Simulation summary

r²SCAN with a full core hole run on amorphous phase of InGaZnO4 (3 K/ps quench), O atom (of those within 4 Å) whose 1s level changes most at an O vacancy (charge +2) (remark: such values missed their lab check; a learned potential made the glass; some sites aren't minima in HSE06; some sites include a lasting rearrangement of the glass) finished: shift of the onset of the O K-edge absorption (relative to the same atom without the defect, mean over the 4 sites where it's bonded to 2 In and 2 Ga) = 0.26 eV, shift of the onset of the O K-edge absorption (relative to the same atom without the defect, mean over the 5 sites where it's bonded to 2 In, 1 Ga and 1 Zn) = 0.29 eV, shift of the onset of the O K-edge absorption (relative to the same atom without the defect, mean over the 3 sites where it's bonded to 3 In) = -0.70 eV, shift of the onset of the O K-edge absorption (relative to the same atom without the defect, mean over the 3 sites where it's bonded to 1 In, 2 Ga and 1 Zn) = 0.40 eV, shift of the onset of the O K-edge absorption (relative to the same atom without the defect, mean over the 4 sites where it's bonded to 1 In, 1 Ga and 1 Zn) = -0.44 eV, shift of the onset of the O K-edge absorption (relative to the same atom without the defect, mean over the 4 sites where it's bonded to 1 In, 1 Ga and 2 Zn) = -0.05 eV
r²SCAN with half a core hole run on In-Zn-O in the amorphous phase (In:Zn at. ratio 1:2), O atom (of a hydroxyl; neighbours In at 2.15 Å (which has 6 O), In at 2.16 Å (5 O); H at 1.005 Å; 1.01 Å from the defect) at interstitial H (charge +1; as a hydroxyl; nearest metals Zn at 2.2 Å, In at 2.5 Å, In at 2.7 Å, Zn at 2.8 Å and Zn at 2.9 Å) (remark: such values missed their lab check; a learned potential made the glass) finished: shift of the onset of the O K-edge absorption (relative to the same atom without the defect) = 1.74 eV, shift of the centroid of the O K-edge absorption (relative to the same atom without the defect) = 1.31 eV
r²SCAN with half a core hole run on amorphous In-Ga-Zn oxide (In:Ga:Zn = 2:1:3), O atom (neighbours Zn at 1.83 Å (which has 3 O), Zn at 1.96 Å (4 O), Zn at 2.02 Å (4 O), In at 2.40 Å (6 O); 2.82 Å from the defect) at an O vacancy (charge +2; the missing O was bonded to 1 Ga and 3 Zn; nearest metals Zn at 2.2 Å, Ga at 2.2 Å, Zn at 2.2 Å, Zn at 2.6 Å and Ga at 3.2 Å) (remark: such values missed their lab check; a learned potential made the glass; includes a lasting rearrangement of the glass) finished: shift of the onset of the O K-edge absorption (relative to the same atom without the defect) = 0.02 eV, shift of the centroid of the O K-edge absorption (relative to the same atom without the defect) = -0.05 eV
r²SCAN with a full core hole run on amorphous Ga-Zn oxide (Ga:Zn = 2:1), O atom (neighbours Zn at 1.88 Å (which has 4 O), Zn at 1.91 Å (4 O), Zn at 1.95 Å (5 O); 2.32 Å from the defect) at an O vacancy (charge 0; the missing O was bonded to 2 Ga and 2 Zn; nearest metals Ga at 1.4 Å, Ga at 1.6 Å, Zn at 2.1 Å, Zn at 2.6 Å and Ga at 3.4 Å) (remark: such values missed their lab check; a learned potential made the glass) finished: shift of the onset of the O K-edge absorption (relative to the same atom without the defect) = -0.83 eV, shift of the centroid of the O K-edge absorption (relative to the same atom without the defect) = -0.04 eV
r²SCAN with half a core hole run on Ga-Zn-O in the amorphous phase (Ga:Zn at. ratio 5:1), O atom (neighbours Ga at 1.84 Å (which has 4 O), Ga at 2.01 Å (4 O), Zn at 2.05 Å (5 O), Ga at 2.23 Å (5 O); 2.58 Å from the defect) at an O vacancy (charge +2; the missing O was bonded to 3 Ga; nearest metals Ga at 2.1 Å, Ga at 2.6 Å, Ga at 2.7 Å, Ga at 2.9 Å and Ga at 3.8 Å) (remark: such values missed their lab check; a learned potential made the glass; includes a lasting rearrangement of the glass) finished: shift of the onset of the O K-edge absorption (relative to the same atom without the defect) = -0.72 eV, shift of the centroid of the O K-edge absorption (relative to the same atom without the defect) = -0.49 eV
r²SCAN with a full core hole run on In-Ga-O in the amorphous phase (In:Ga at. ratio 2:1), O atom (of a hydroxyl; neighbours In at 2.12 Å (which has 6 O), In at 2.17 Å (6 O), In at 2.34 Å (6 O); H at 0.998 Å; 1.0 Å from the defect) at interstitial H (charge +1; as a hydroxyl; nearest metals In at 2.4 Å, In at 2.4 Å, In at 2.7 Å, Ga at 2.7 Å and Ga at 2.9 Å) (remark: such values missed their lab check; a learned potential made the glass) finished: shift of the onset of the O K-edge absorption (relative to the same atom without the defect) = 2.06 eV, shift of the centroid of the O K-edge absorption (relative to the same atom without the defect) = 1.11 eV
r²SCAN with a full core hole run on In-Ga-O in the amorphous phase (In:Ga at. ratio 1:1), O atom (neighbours Ga at 1.82 Å (which has 4 O), Ga at 1.84 Å (4 O), In at 2.24 Å (6 O); 1.98 Å from the defect) at an O vacancy (charge +2; the missing O was bonded to 1 In and 2 Ga; nearest metals Ga at 2.2 Å, Ga at 2.3 Å, In at 2.5 Å, Ga at 2.8 Å and Ga at 3.6 Å) (remark: such values missed their lab check; a learned potential made the glass) finished: shift of the onset of the O K-edge absorption (relative to the same atom without the defect) = 0.03 eV, shift of the centroid of the O K-edge absorption (relative to the same atom without the defect) = -0.29 eV
LAK with a full core hole on r²SCAN geometries run on amorphous indium gallium zinc oxide with an atomic ratio of In:Ga:Zn = 3:2:1, O atom (neighbours Ga at 1.81 Å (which has 4 O), Zn at 1.98 Å (5 O), In at 2.09 Å (5 O); 2.96 Å from the defect) at an O vacancy (charge +2; the missing O was bonded to 3 In and 1 Ga; nearest metals Ga at 2.1 Å, In at 2.3 Å, In at 2.4 Å, In at 2.8 Å and Zn at 2.9 Å) (remark: such values missed their lab check; a learned potential made the glass; includes a lasting rearrangement of the glass) finished: shift of the onset of the O K-edge absorption (relative to the same atom without the defect) = -0.28 eV, shift of the centroid of the O K-edge absorption (relative to the same atom without the defect) = 0.41 eV
r²SCAN with half a core hole run on Ga-Zn-O in the amorphous phase (Ga:Zn at. ratio 1:5), O atom (of a hydroxyl; neighbours Zn at 1.97 Å (which has 4 O), Zn at 1.98 Å (4 O), Zn at 2.46 Å (5 O); H at 0.971 Å; 0.97 Å from the defect) at interstitial H (charge +1; as a hydroxyl; nearest metals Zn at 2.3 Å, Zn at 2.3 Å, Zn at 2.5 Å, Zn at 2.6 Å and Zn at 2.6 Å) (remark: such values missed their lab check; a learned potential made the glass) finished: shift of the onset of the O K-edge absorption (relative to the same atom without the defect) = 1.88 eV, shift of the centroid of the O K-edge absorption (relative to the same atom without the defect) = 1.25 eV
r²SCAN with a full core hole run on amorphous indium gallium zinc oxide with an atomic ratio of In:Ga:Zn = 2:3:1, O atom (neighbours Ga at 1.82 Å (which has 4 O), Ga at 1.88 Å (4 O), In at 2.23 Å (6 O); 1.76 Å from the defect) at an O vacancy (charge +2; the missing O was bonded to 1 In and 2 Ga; nearest metals Ga at 1.9 Å, Ga at 2.3 Å, In at 2.5 Å, In at 3.0 Å and Ga at 3.2 Å) (remark: such values missed their lab check; a learned potential made the glass) finished: shift of the onset of the O K-edge absorption (relative to the same atom without the defect) = 0.11 eV, shift of the centroid of the O K-edge absorption (relative to the same atom without the defect) = -0.36 eV
LAK with a full core hole on r²SCAN geometries run on a-Ga2O3, O atom (neighbours Ga at 1.91 Å (which has 4 O), Ga at 1.93 Å (5 O), Ga at 2.24 Å (5 O), Ga at 2.27 Å (5 O); 1.55 Å from the defect) at an O vacancy (charge +2; the missing O was bonded to 3 Ga; nearest metals Ga at 1.7 Å, Ga at 2.0 Å, Ga at 2.8 Å, Ga at 3.3 Å and Ga at 3.3 Å) (remark: such values missed their lab check; a learned potential made the glass; includes a lasting rearrangement of the glass) finished: shift of the onset of the O K-edge absorption (relative to the same atom without the defect) = -0.80 eV, shift of the centroid of the O K-edge absorption (relative to the same atom without the defect) = -1.10 eV
LAK with a full core hole on r²SCAN geometries run on amorphous indium gallium zinc oxide with an atomic ratio of In:Ga:Zn = 5:1:6, O atom (of those within 4 Å) whose 1s level changes most at an O vacancy (charge 0) (remark: such values missed their lab check; a learned potential made the glass; some sites may ionize in a larger cell; some sites include a lasting rearrangement of the glass) finished: shift of the onset of the O K-edge absorption (relative to the same atom without the defect, mean over the 3 sites where it's bonded to 1 Ga and 3 Zn) = -0.25 eV, shift of the onset of the O K-edge absorption (relative to the same atom without the defect, mean over the 3 sites where it's bonded to 2 In, 1 Ga and 1 Zn) = -0.33 eV, shift of the onset of the O K-edge absorption (relative to the same atom without the defect, mean over the 5 sites where it's bonded to 1 In and 3 Zn) = -0.08 eV, shift of the centroid of the O K-edge absorption (relative to the same atom without the defect, mean over 26 sites) = -0.01 eV, shift of the centroid of the O K-edge absorption (relative to the same atom without the defect, lowest of 26 sites) = -0.44 eV, shift of the centroid of the O K-edge absorption (relative to the same atom without the defect, highest of 26 sites) = 0.34 eV
LAK with a full core hole on r²SCAN geometries run on amorphous indium gallium zinc oxide with an atomic ratio of In:Ga:Zn = 3:1:2, O atom (neighbours Ga at 1.93 Å (which has 4 O), Zn at 1.98 Å (4 O), In at 2.27 Å (5 O), In at 2.31 Å (6 O); 2.77 Å from the defect) at an O vacancy (charge +2; the missing O was bonded to 2 In, 1 Ga and 1 Zn; nearest metals In at 1.9 Å, Ga at 2.0 Å, In at 2.6 Å, In at 2.9 Å and Zn at 3.2 Å) (remark: such values missed their lab check; a learned potential made the glass; includes a lasting rearrangement of the glass) finished: shift of the onset of the O K-edge absorption (relative to the same atom without the defect) = -0.01 eV, shift of the centroid of the O K-edge absorption (relative to the same atom without the defect) = -0.06 eV
LAK with a full core hole on r²SCAN geometries run on In-Zn-O in the amorphous phase (In:Zn at. ratio 5:1), O atom (of a hydroxyl; neighbours Zn at 2.04 Å (which has 4 O), In at 2.25 Å (6 O), In at 2.37 Å (6 O); H at 0.969 Å; 0.97 Å from the defect) at interstitial H (charge +1; as a hydroxyl; nearest metals Zn at 2.3 Å, Zn at 2.3 Å, In at 2.5 Å, In at 2.6 Å and In at 2.7 Å) (remark: such values missed their lab check; a learned potential made the glass) finished: shift of the onset of the O K-edge absorption (relative to the same atom without the defect) = 1.82 eV, shift of the centroid of the O K-edge absorption (relative to the same atom without the defect) = 0.89 eV
r²SCAN with a full core hole run on In-Ga-O in the amorphous phase (In:Ga at. ratio 1:2), O atom (neighbours Ga at 1.85 Å (which has 4 O), Ga at 1.92 Å (4 O), In at 2.11 Å (5 O); 2.26 Å from the defect) at an O vacancy (charge +2; the missing O was bonded to 1 In and 2 Ga; nearest metals Ga at 2.0 Å, Ga at 2.3 Å, In at 2.5 Å, Ga at 2.9 Å and Ga at 3.1 Å) (remark: such values missed their lab check; a learned potential made the glass) finished: shift of the onset of the O K-edge absorption (relative to the same atom without the defect) = 0.27 eV, shift of the centroid of the O K-edge absorption (relative to the same atom without the defect) = -0.62 eV
r²SCAN with a full core hole run on In-Zn-O in the amorphous phase (In:Zn at. ratio 1:5), O atom (of a hydroxyl; neighbours Zn at 1.99 Å (which has 4 O), Zn at 2.15 Å (4 O), Zn at 2.18 Å (5 O); H at 0.997 Å; 1.0 Å from the defect) at interstitial H (charge +1; as a hydroxyl; nearest metals Zn at 2.2 Å, Zn at 2.4 Å, Zn at 2.6 Å, Zn at 2.7 Å and In at 2.8 Å) (remark: such values missed their lab check; a learned potential made the glass) finished: shift of the onset of the O K-edge absorption (relative to the same atom without the defect) = 2.07 eV, shift of the centroid of the O K-edge absorption (relative to the same atom without the defect) = 0.73 eV